DFT results

crystal  symmetry  case  method  remark  ω_max(Γ) [cm^-1]
FeAl  Pm3̄m  (001) biaxial strain, ε = +1.2%  LDA  without LO-TO splitting  362